AuAg in No. 129, using the AgIn cell parameters
functional: GGA-PBEsol
mean bond length between the Au site and its 12 nearest neighbours: 3.034 Å